{"compound": "GaAs", "space_group": "F-43m, no. 216", "system": "Ge_Ga at the Ga core of the 90° Shockley partial dislocation, Burgers vector 1/6⟨112⟩, line along ⟨110⟩, glide plane (111), core structure: glide set, with the double-period reconstruction, one defect per 16.0 Å of line", "method": "r²SCAN", "distance from Ge to its nearest atom (in the bulk, charge +1) [Å]": 2.46, "Löwdin charge of Ge (in the bulk, charge +1) [e]": 0.25}